{"compound": "the gas-phase reaction SeH(NEt2) → Se + HNEt2", "method": "transition-state theory on r²SCAN-D4//PBE0-D3(BJ)", "remark": "not checked against measurements; the saddle lies below the separated products; the products need a change of spin", "log10 of the high-pressure-limit unimolecular rate constant k∞ in s⁻¹ at 200 °C": -0.6, "log10 of the high-pressure-limit unimolecular rate constant k∞ in s⁻¹ at 300 °C": 1.8, "log10 of the high-pressure-limit unimolecular rate constant k∞ in s⁻¹ at 400 °C": 3.5}
{"compound": "wurtzite GaN with La on 4.17% of the cation sites", "system": "stress-free, one quasi-random Ga46La2N48 cell", "method": "r²SCAN+rVV10", "remark": "not checked against measurements", "lattice constant a [Å]": 3.210, "unit-cell edge c [Å]": 5.219}
{"compound": "single iron adatom on suspended monolayer ZrS2 (1T polytype) without defects", "method": "HSE06+rVV10 on r²SCAN+rVV10 geometries", "remark": "not checked against measurements", "through-sheet diffusion barrier from where the atom lands [eV]": 2.73}
{"compound": "otherwise H-covered Si(001) with a (2×1) reconstruction", "system": "reaction SiH2CH3* → SiH* + CH4(g) (elimination from an adsorbed fragment; the group's CH3 leaves with one of its own H atoms) at the two atoms of one dimer (Si-SiH2CH3 and Si-H), 2.36 nm² simulation cell", "method": "transition-state theory on HSE06-D3(BJ)//r²SCAN+rVV10", "remark": "not checked against measurements", "log10(k/s⁻¹) at 400 °C": -7.3, "log10(k/s⁻¹) at 600 °C": -2.5, "log10(k/s⁻¹) at 800 °C": 0.5, "log10(k/s⁻¹) at 1000 °C": 2.5}
{"compound": "amorphous SiO2 with 4.1 OH per 100 Å² of surface", "system": "reaction O-H* + HfCl4 → O-HfCl3* + HCl at a full inhibitor layer of methanesulfonic acid (bound by MeSO3H + OH* → CH3SO3* + H2O; 3.4 per nm²), at a gas pressure of 10 Pa, in a 1.45 nm² simulation cell", "method": "transition-state theory on r²SCAN+rVV10", "remark": "not checked against measurements; one patch of a glass that a learned potential made; the slab has a lower form; with estimated vibrations", "log₁₀ of the net reaction rate per surface site (s⁻¹) at 150 °C, side reactions ignored": -6.3, "log₁₀ of the net reaction rate per surface site (s⁻¹) at 250 °C, side reactions ignored": -4.6, "log₁₀ of the net reaction rate per surface site (s⁻¹) at 350 °C, side reactions ignored": -4.0}
{"compound": "initial adduct of HfCl4 with SiH(OSiH3)3 in their gas-phase reaction to form Hf(Si(OSiH3)3)Cl3 and HCl", "system": "singlet; second reactant: a molecular model of a hydride; surface modeled: silica", "method": "PBE0-D3(BJ)//ωB97X-D3(BJ)", "remark": "not checked against measurements", "relative enthalpy at 298 K (vs. separated reactants) [kJ mol⁻¹]": -66.3}
{"compound": "monoclinic ZrO2", "space_group": "P21/c", "system": "Cl on O's site next to interstitial H, in its lowest form at each charge", "method": "DFT (r2SCAN)", "remark": "not checked against measurements", "(0/2+) level relative to the valence band maximum [eV]": 3.05, "pressure coefficient of ε(+2/0) − EV [meV/GPa]": 10, "shift per unit pressure of the (+2/0) trap depth measured from the conduction band edge, EC − ET [meV/GPa]": -9}
{"compound": "a-In-Ga-O (cation ratio In:Ga = 3:1)", "system": "O atom (bonded to 3 In and 1 Ga; 2.81 Å from the defect) at an O vacancy holding one H (charge +1; as H on metal; the missing O was bonded to 1 In and 2 Ga; nearest metals Ga at 1.8 Å, Ga at 2.2 Å, In at 2.3 Å, In at 3.2 Å and Ga at 3.2 Å)", "method": "DFT (r2SCAN)", "remark": "such values missed their lab check; a learned potential made the glass; the sign means little, as η is near 1", "electric quadrupole coupling constant C_Q of the O-17 nucleus [MHz]": 2.30, "electric field gradient asymmetry parameter": 0.91}